Simulation summary

r2SCAN+rVV10 gives RbCuCrF6 (Pnma, No. 62) a modulus of elasticity in shear of 20 GPa and an E of 55 GPa. hybrid DFT (HSE06) predicts that SrMg2P2 (I4/mmm, No. 139) has a computed Eg^dir of 1.97 eV. hybrid DFT (HSE06) predicts that Cs2AuBi (Cmcm, No. 63) has a computed bandgap energy of 1.51 eV. DFT (r2SCAN) gives NiSiP4 (P21/c, No. 14) a K0 of 134 GPa.